Calculated properties

At the LAK on r²SCAN geometries level, an O atom (bonded to 2 In and 1 Ga; 3.33 Å from the defect) at interstitial H (charge +1; as a hydroxyl; nearest metals Zn at 2.4 Å, Zn at 2.5 Å, In at 2.6 Å, In at 2.8 Å and Ga at 3.3 Å) in InGaZnO₄ (amorphous, quench rate = 3 K/ps) (remark: such values missed their lab check; a learned potential made the glass) shows a nuclear quadrupole coupling constant C_Q of ¹⁷O of 5.17 MHz.